compound, space group, system, theory, remark, ΔEf [eV]
tetragonal Pt14MoV, P4/mmm, "neutral H_i, 32-atom cell, from the pure elements", DFT-LDA, doubtful: it includes the strain energy of another functional's geometry, -0.14
Ti4AuSbN2, P-6m2, "neutral Sb vacancy, 32-atom cell, from the pure elements", PET-MAD-S 1.6 (machine-learned potential), "doubtful: the cell, or its vacuum, may be too small for this result", 0.36
rhombohedral CuRb2Cs3Sb2, R-3m, "neutral V_Sb, 32-atom cell, from the pure elements", r²SCAN, -, 3.99
monoclinic Zr6Ba2O13, C2/m, "neutral V_Ba, 42-atom cell, from the pure elements", SevenNet-0 (machine-learned potential), doubtful: it relaxed to a cell whose proportions differ from the given one's by over 8%, 0.01
tetragonal Rh14FeCr, P4/mmm, "neutral V_Rh (site 2 of 5), 32-atom cell, from the pure elements", GGA-PBEsol, -, 1.66
tetragonal Ba3Ge2Te6, I4/mmm, "neutral N_i, 33-atom cell, from the pure elements", MS-B86bl, doubtful: it includes the strain energy of another functional's geometry, 2.02
NaLuPd6O8, Pm-3, "neutral O vacancy, 32-atom cell, from the pure elements", HSE, doubtful: it includes the strain energy of another functional's geometry, 3.23
triclinic Ga8Se3S5, P1, "neutral V_Ga (site 1 of 8), 32-atom cell, from the pure elements", PBEsol+D3(BJ), doubtful: it includes the strain energy of another functional's geometry, 3.60